Task: estimate the PBE result for AlCdY₃S₇ (space group #173) (+0.75% biaxial strain parallel to (0001)) (remark: doubtful: it includes the strain energy of another functional's geometry).
Answer: energy relative to the unstrained cell -2.327 meV/atom

Q: What does PBEsol+SOC give for WTa (space group #65) (-1.5% [010] uniaxial strain)?
A: The density of states within about 0.2 eV of the Fermi level is 0.766 states/eV per atom and the mean Fermi velocity is 6.161 10⁵ m/s.

Task: estimate the PBE result for SnZnY (space group #74).
Answer: formation energy -0.43 eV per atom

Task: estimate the r2SCAN+rVV10 result for HgCdSTe (space group #156) (+1% biaxial strain parallel to (0001)).
Answer: energy relative to the unstrained cell 1.260 meV/atom and mean in-plane stress, positive in tension 0.747 GPa

Q: What does mBJ give for Sn₃GeO₈ (space group #47) (strained +0.75% in shear between [001] and [010])?
A: The calculated smallest direct gap is 2.043 eV.

Q: What does MACE-MPA-0 (machine-learned potential) give for Ni₅Gd (space group #191) (-3% [11-20] uniaxial strain)?
A: The energy relative to the unstrained cell is 7.139 meV/atom and the uniaxial stress, positive in tension is -5.570 GPa.

Task: estimate the PBE result for Al₂AsSb (space group #115) (-1% [110] uniaxial strain).
Answer: volume 26.8 Å³ per atom

Task: estimate the PET-MAD-S 1.6 (machine-learned potential) result for TiO₂ (space group #137) (under 8 GPa pressure).
Answer: lowest optical phonon at the zone centre (negative if imaginary) -96.51 cm⁻¹

Task: estimate the rev-vdW-DF2 result for SbNiO₃ (space group #99).
Answer: volume 11.3 Å³ per atom

Task: estimate the rigid-ion Morse (force field) result for Zn₅Mg₂O₇ (space group #160) (+1% biaxial strain parallel to (10-10)).
Answer: volume 11.9 Å³ per atom

Q: What does LDA+U give for cubic perovskite MgRbF₃ (space group #221)?
A: The static dielectric constant is 5.8.

Q: What does PET-OMAD-S (machine-learned potential) give for WN (space group #139)?
A: The formation energy is -0.29 eV per atom.
When WN (phase not stated) is measured, the formation enthalpy is -24 kJ/mol.